First-principles data

[r²SCAN+rVV10] Na2InSn (P-3m1): flat-surface solar absorptance = 49 %, −ε′/ε″ (633 nm) = 0.00, reflectance at 633 nm = 50 %, luminous transmittance in daylight (10 nm film) = 18 %, reflectance difference between polarizations at 633 nm = 17 points
[r2SCAN] hexagonal silver nickelate (#194): flat-surface solar absorptance = 65 %, luminous transmittance in daylight (200 nm film) = 1 %
[r2SCAN] SrNi2Ge2 (I4/mmm): flat-surface solar absorptance = 45 %, −ε′/ε″ (633 nm) = 0.00, reflectance at 633 nm = 37 %, luminous transmittance in daylight (10 nm film) = 36 %, reflectance difference between polarizations at 633 nm = 10 points, average interband ε2 from 800 to 2500 nm = 14.7
[r2SCAN] SnIn2Pt5Pd4 (#123): flat-surface solar absorptance = 37 %, −ε′/ε″ (633 nm) = 0.17, reflectance at 633 nm = 66 %, luminous transmittance in daylight (10 nm film) = 15 %, reflectance difference between polarizations at 633 nm = 2 points, second-highest principal plasma energy divided by the highest = 1
[r2SCAN] YSnGe (Cmcm): flat-surface solar absorptance = 41 %, −ε′/ε″ (555 nm) = 0.11, reflectance at 555 nm = 55 %, luminous transmittance in daylight (10 nm film) = 28 %, reflectance difference between polarizations at 555 nm = 9 points
[r2SCAN] Al6Cu2Pd (#189): flat-surface solar absorptance = 27 %, −ε′/ε″ (532 nm) = 0.37, reflectance at 532 nm = 66 %, luminous transmittance in daylight (10 nm film) = 16 %
[r2SCAN] Ir6Sc2P (#225): flat-surface solar absorptance = 43 %, −ε′/ε″ (450 nm) = 0.00, reflectance at 450 nm = 55 %, reflectance difference between polarizations at 450 nm = 0 points
[r2SCAN] ThPd2Si2 (I4/mmm): flat-surface solar absorptance = 46 %, −ε′/ε″ (633 nm) = 0.00, reflectance at 633 nm = 49 %, luminous transmittance in daylight (10 nm film) = 27 %